{"compound": "Pd4Pt2Si3", "space_group": "Amm2", "method": "r2SCAN+rVV10", "formation energy [eV per atom]": -0.73}
{"compound": "filled skutterudite EuRu4P12", "method": "r²SCAN", "volume [Å³ per atom]": 15.4}